Calculated properties

Rh(211) with adsorbed CF2C(O)O
functional: rev-vdW-DF2
remark: this method missed its lab check
formation energy with H2O(g), CH4(g), HF(g) and H2(g) as reference species: 3.48 eV

cyclo[CCCH(O)CHCHCH] adsorbed on Ru(10-15)
functional: RPBE//rev-vdW-DF2
remark: the same calculation in rev-vdW-DF2 missed its lab check
energy of formation from H2O(g), CH4(g) and H2(g): 8.04 eV

SiI(CH3)2 adsorbed on Mo(110)
functional: rev-vdW-DF2
remark: this method missed its lab check; some starts fell apart, so it may be short-lived
formation energy with CH4(g), SiH4(g), HI(g) and H2(g) as reference species: -0.44 eV

missing O atom near the interface of amorphous HfO2 with amorphous InGaZnO4, interface 2, depth 4.4 Å into a-HfO2, first shell of 3 Hf, Fermi energy at the a-InGaZnO4 VBM, molecular O2 as reference
functional: HSE06
remark: one site in one model; not converged with the cell's size; a lower structure may be missing; not checked against measurements
defect formation energy in charge state +2: -2.12 eV